Calculated properties

formula; space group; method; result
tetragonal ThBC; No. 91; DFT (r2SCAN); ρλ along the worst axis 27.3 ×10⁻¹⁶ Ω m²
orthorhombic Pd4Te; No. 43; DFT (r2SCAN); ρλ along the worst axis 18.5 ×10⁻¹⁶ Ω m²
Ca3Rh4P4; Immm; DFT (r2SCAN); ρλ along the worst axis 41.1 ×10⁻¹⁶ Ω m²
tetragonal Y2ScRh3; No. 123; DFT (r2SCAN); ρλ along the worst axis 16.6 ×10⁻¹⁶ Ω m²
triclinic Fe4Ni3; No. 2; DFT (r2SCAN); "ρλ along the worst axis 10.5 ×10⁻¹⁶ Ω m²; degree of spin polarization of the current 75 %"
orthorhombic VCoGe; No. 62; DFT (r2SCAN); ρλ along the worst axis 230 ×10⁻¹⁶ Ω m²
orthorhombic Ca2Pt8Si; No. 38; DFT (r2SCAN); ρλ along the worst axis 27.1 ×10⁻¹⁶ Ω m²
Sc3MnC3; Cmcm; DFT (r2SCAN); ρλ along the worst axis 36.0 ×10⁻¹⁶ Ω m²